DFT results

* magnesium on the gallium site with added hydrogen near the interface of a-SiO₂ on a-InGaZnO₄, 2.7 Å into the amorphous InGaZnO4 from interface 1: TASK (remark: one site in one model; one charge is only metastable; the glass itself may hold the carrier; involves a charge at which the stack's own anions bond to each other; the same calculation in HSE06 missed its lab check) (+2/+1) charge transition level above the a-InGaZnO₄ VBM -0.06 eV, (+2/0) charge transition level above the a-InGaZnO₄ VBM -0.27 eV